Relaxed structures from a DFT study of P on Se's site in WSe2 (P63/mmc)

They can include metastable forms and reference structures, such as a clean host or a free molecule. Learned potentials proposed many of the starting structures, and made any amorphous part.

A periodic cell (PSe79W40, net moment 1 μB), relaxed in HSE06:
120
Lattice="6.564 -11.3692 0 3.282 0 12.96 -11.487 -8.5269 0" pbc="T T T"
Se -3.286 -18.95 1.597
Se -4.925 -16.104 1.595
Se -1.641 -16.106 1.598
Se -6.572 -13.263 1.597
Se -3.285 -13.26 1.598
Se -0.001 -13.261 1.599
Se 3.278 -13.259 1.595
Se -8.216 -10.425 1.595
Se -4.936 -10.419 1.599
Se -1.638 -10.418 1.599
Se 1.64 -10.422 1.595
Se 4.921 -10.42 1.595
Se -6.57 -7.587 1.599
Se -3.288 -7.579 1.559
Se -0.005 -7.587 1.598
Se 3.277 -7.58 1.596
Se -4.922 -4.731 1.599
Se -1.653 -4.732 1.598
Se 1.63 -4.74 1.597
Se -0.008 -1.895 1.596
W -4.926 -18 3.252
W -1.644 -18.003 3.253
W -6.568 -15.159 3.252
W -3.283 -15.157 3.252
W 0 -15.157 3.254
W -8.216 -12.319 3.252
W -4.93 -12.315 3.252
W -1.642 -12.313 3.253
W 1.641 -12.313 3.255
W 4.919 -12.314 3.253
W -9.854 -9.476 3.253
W -6.579 -9.48 3.255
W 0.004 -9.478 3.255
W 3.281 -9.474 3.253
W -3.287 -9.447 3.252
W -4.905 -6.645 3.252
W -1.669 -6.645 3.252
W 1.635 -6.635 3.252
W -3.286 -3.779 3.256
W -0.01 -3.79 3.253
P -3.287 -7.58 4.765
Se -3.286 -18.949 4.908
Se -4.925 -16.104 4.908
Se -1.641 -16.107 4.908
Se -6.571 -13.263 4.907
Se -3.286 -13.259 4.907
Se -0.001 -13.261 4.909
Se 3.28 -13.258 4.912
Se -8.217 -10.426 4.91
Se -4.924 -10.411 4.904
Se -1.65 -10.409 4.905
Se 1.643 -10.421 4.912
Se 4.922 -10.419 4.909
Se -6.557 -7.582 4.905
Se -0.017 -7.581 4.905
Se 3.278 -7.579 4.908
Se -4.919 -4.746 4.906
Se -1.654 -4.748 4.906
Se 1.629 -4.741 4.908
Se -0.008 -1.896 4.909
Se -3.28 -9.468 8.048
Se -4.915 -6.635 8.048
Se -1.644 -6.635 8.048
Se -1.639 -18.001 8.058
Se -3.28 -15.159 8.059
Se 0.002 -15.159 8.057
Se 3.285 -15.159 8.055
Se -4.92 -12.317 8.057
Se -1.639 -12.317 8.056
Se 1.643 -12.317 8.057
Se 4.927 -12.315 8.06
Se -6.561 -9.474 8.056
Se 0.003 -9.474 8.055
Se 3.286 -9.473 8.059
Se 6.567 -9.473 8.061
Se 1.644 -6.632 8.057
Se 4.927 -6.632 8.06
Se 0.004 -3.789 8.057
Se 3.286 -3.79 8.059
Se 1.644 -0.946 8.059
W -1.638 -16.106 9.715
W 1.645 -16.11 9.709
W -3.279 -13.264 9.715
W 0.003 -13.264 9.713
W 3.285 -13.265 9.713
W -4.918 -10.42 9.71
W -1.641 -10.42 9.709
W 1.644 -10.422 9.713
W 4.926 -10.421 9.717
W 8.209 -10.421 9.717
W -6.558 -7.578 9.71
W -3.279 -7.58 9.71
W 0 -7.578 9.71
W 3.284 -7.579 9.716
W 6.567 -7.579 9.718
W -1.639 -4.74 9.709
W 1.644 -4.737 9.714
W 4.926 -4.737 9.716
W 0.003 -1.895 9.715
W 3.286 -1.895 9.715
Se -1.634 -18.002 11.371
Se -3.277 -15.158 11.374
Se 0.006 -15.16 11.37
Se 3.285 -15.162 11.368
Se -4.919 -12.314 11.371
Se -1.638 -12.314 11.37
Se 1.644 -12.317 11.371
Se 4.925 -12.318 11.373
Se -6.558 -9.473 11.369
Se -3.278 -9.474 11.369
Se 0.001 -9.474 11.368
Se 3.283 -9.475 11.373
Se 6.568 -9.475 11.375
Se -4.918 -6.633 11.369
Se -1.639 -6.632 11.368
Se 1.641 -6.632 11.37
Se 4.925 -6.632 11.375
Se 0.001 -3.792 11.37
Se 3.285 -3.79 11.373
Se 1.645 -0.948 11.373

A periodic cell (PSe79W40, charge -1), relaxed in HSE06:
120
Lattice="6.564 -11.3692 0 3.282 0 12.96 -11.487 -8.5269 0" pbc="T T T"
Se -3.289 -7.58 1.537
Se -3.286 -18.951 1.592
Se -4.928 -16.106 1.593
Se -1.645 -16.106 1.59
Se -6.571 -13.263 1.591
Se -3.287 -13.263 1.59
Se -0.003 -13.263 1.59
Se 3.277 -13.261 1.588
Se -8.215 -10.424 1.588
Se -4.934 -10.42 1.585
Se -1.641 -10.42 1.585
Se 1.639 -10.422 1.588
Se 4.919 -10.421 1.592
Se -6.57 -7.585 1.586
Se -0.006 -7.585 1.585
Se 3.276 -7.58 1.591
Se -4.925 -4.734 1.585
Se -1.652 -4.735 1.584
Se 1.632 -4.739 1.589
Se -0.008 -1.896 1.59
W -4.926 -18.002 3.249
W -1.642 -18.002 3.245
W -6.571 -15.158 3.248
W -3.285 -15.158 3.247
W -0.002 -15.16 3.244
W -8.214 -12.317 3.246
W -4.927 -12.313 3.244
W -1.645 -12.314 3.244
W 1.639 -12.315 3.246
W 4.917 -12.317 3.247
W -9.853 -9.477 3.247
W -6.573 -9.477 3.241
W -0.002 -9.476 3.241
W 3.277 -9.475 3.247
W -3.287 -9.437 3.231
W -4.896 -6.651 3.232
W -1.679 -6.651 3.231
W 1.631 -6.633 3.244
W -3.287 -3.786 3.241
W -0.009 -3.794 3.244
P -3.287 -7.58 4.806
Se -3.28 -18.95 4.903
Se -4.927 -16.105 4.904
Se -1.64 -16.108 4.901
Se -6.568 -13.258 4.903
Se -3.285 -13.258 4.9
Se -0.004 -13.263 4.902
Se 3.277 -13.268 4.903
Se -8.209 -10.422 4.903
Se -4.913 -10.399 4.893
Se -1.661 -10.4 4.893
Se 1.633 -10.42 4.903
Se 4.919 -10.422 4.904
Se -6.541 -7.578 4.894
Se -0.034 -7.578 4.894
Se 3.27 -7.578 4.903
Se -4.917 -4.761 4.894
Se -1.659 -4.763 4.894
Se 1.629 -4.741 4.901
Se -0.009 -1.902 4.903
Se -1.639 -18.001 8.059
Se -3.281 -15.159 8.06
Se 0.001 -15.159 8.059
Se 3.283 -15.159 8.058
Se -4.921 -12.316 8.059
Se -1.64 -12.316 8.058
Se 1.642 -12.316 8.06
Se 4.924 -12.317 8.061
Se -6.562 -9.474 8.058
Se -3.281 -9.47 8.051
Se 0.001 -9.474 8.058
Se 3.283 -9.474 8.061
Se 6.565 -9.474 8.062
Se -4.919 -6.634 8.051
Se -1.643 -6.634 8.051
Se 1.641 -6.632 8.059
Se 4.924 -6.632 8.061
Se 0.001 -3.79 8.059
Se 3.283 -3.789 8.06
Se 1.642 -0.947 8.061
W -1.64 -16.106 9.717
W 1.642 -16.109 9.715
W -3.28 -13.264 9.717
W 0.001 -13.264 9.717
W 3.283 -13.265 9.718
W -4.919 -10.42 9.715
W -1.642 -10.42 9.714
W 1.642 -10.422 9.717
W 4.924 -10.422 9.719
W 8.207 -10.422 9.718
W -6.56 -7.578 9.715
W -3.281 -7.579 9.712
W -0.001 -7.578 9.715
W 3.283 -7.579 9.718
W 6.565 -7.579 9.719
W -1.64 -4.739 9.715
W 1.642 -4.737 9.717
W 4.925 -4.736 9.718
W 0.001 -1.895 9.718
W 3.284 -1.895 9.718
Se -1.637 -18.001 11.374
Se -3.279 -15.158 11.376
Se 0.003 -15.159 11.374
Se 3.284 -15.161 11.373
Se -4.92 -12.314 11.374
Se -1.639 -12.314 11.374
Se 1.642 -12.317 11.375
Se 4.924 -12.317 11.376
Se -6.56 -9.473 11.373
Se -3.28 -9.472 11.373
Se 0 -9.474 11.373
Se 3.283 -9.474 11.376
Se 6.566 -9.474 11.376
Se -4.919 -6.633 11.373
Se -1.641 -6.632 11.373
Se 1.641 -6.632 11.374
Se 4.924 -6.631 11.376
Se 0 -3.791 11.374
Se 3.284 -3.789 11.376
Se 1.643 -0.948 11.376
